Simulation summary

trigonal C3HfVW (11-20) surface (space group P3m1), 9.4 Å thin film by PBE -> surface energy 2.69 J/m2
hexagonal MoNbS2Se2 (space group P-6m2), Bi(S), x_Bi = 12.5% by r2SCAN+D3(BJ)-ATM -> density of states within about 0.4 eV of the Fermi level 0.489 states/eV per atom
GaP (110) surface, 7.7 Å thin film by LAK (remark: doubtful: it includes the strain energy of another functional's geometry) -> surface energy 0.91 J/m2; vs observed: surface energy 1.5 J/m² (single crystal, (110) face, indentation bend fracture)
cubic Li3Pb (space group Fm-3m), Bi(Pb), on 1 of 8 sublattice sites by PBEsol (remark: doubtful) -> substitution energy -0.75 eV
rutile O2V (001) surface, 4.2 Å thin film by vdW-DF -> work function 5.02 eV; vs observed: O2V (P21/c): work function 4.81 eV
monoclinic Ge4NbO16Sc2Ta (space group C2) by HSE06 (remark: doubtful: it includes the strain energy of another functional's geometry) -> energy of mixing from ScGe2NbO8 and ScGe2TaO8 in the I-4 structure -0.067 meV/atom
cubic AlHfPd (110) surface (space group F-43m), 10.9 Å thin film by SevenNet-l3i5 (machine-learned potential) -> surface energy 1.41 J/m2
tetragonal CaO3Ru (space group I4/mcm) by PBEsol -> density 5.563 g/cm³, mean distance to the nearest neighbour 2.028 Å, lattice constant a 5.466 Å, lattice constant c 7.558 Å, mean distance from Ca to its 12 nearest neighbours 2.731 Å
MoSSe (space group P3m1), neutral Se vacancy (site 4 of 4), 36-atom cell, from the pure elements by PBE+D3(BJ) -> formation energy 2.79 eV
monoclinic ordered Ta0.5Nb0.5S2 (space group P2/m), atomically thin sheet, number of layers: 1 by RPBE (remark: doubtful: it includes the strain energy of another functional's geometry) -> formation energy -0.93 eV/atom
monoclinic As2GaIn3Sb2 (space group Pm) by PBEsol+D3(BJ) -> density of states within about 0.4 eV of the Fermi level 0.393 states/eV per atom
AgO4I (space group I-42m), (100) surface, 10.4 Å film by PBEsol -> ionization energy 6.78 eV
monoclinic HfPtS2Te2 (space group Pm) by PBE+D3(BJ) -> formation energy -0.75 eV/atom
rhombohedral As2CdSi (11-20) surface (space group R3m), 8.3 Å thin film by PBE -> ionization energy 4.87 eV
monoclinic Al4As2InP3 (space group Cm) by PBE -> theoretical widest gap near the Fermi level 1.246 eV, theoretical gap between filled and empty levels 1.246 eV
orthorhombic Al3As2Sb (space group Imm2) by PBEsol -> theoretical band gap 0.97 eV